First-principles data

crystal; symmetry; case; functional; density of states within about 0.4 eV of the Fermi energy [states/eV per atom]; energy relative to the unstrained structure [meV per atom]; mean biaxial stress (tension positive) [GPa]
monoclinic Pd3Ni5Si8; Pm, No. 6; (010) biaxial strain, ε = +3%; PBE; 0.321; 5.324; 2.358